Computed values

compound	symmetry	measured	functional	formation energy [eV/atom]
AlSrGeBO6	#14	-	r2SCAN	-2.67
MoHfSi	#129	-	r2SCAN	-0.61
CdMgSi2As2P2	#1	-	r2SCAN	-0.36
HfB2O5	#14	-	r2SCAN	-3.04
TaSe3	#11	-	r²SCAN+rVV10	-0.74
ScAl5C4O	R3m	-	r²SCAN+rVV10	-0.83
Zn2MgSb2	#164	-	r2SCAN	-0.19
BeSi2	#63	-	r2SCAN	0.35
paramontroseite VO2	Pnma	VO2 (P21/c): formation enthalpy -713 kJ/mol (298 K)	r²SCAN+U	-2.38
ScFeBi2O6	#4	-	r2SCAN	-1.99
SnAu2Sb	#187	-	r2SCAN	-0.07
Zr4Mo4GeSiC6	P-6m2	-	r2SCAN	-0.56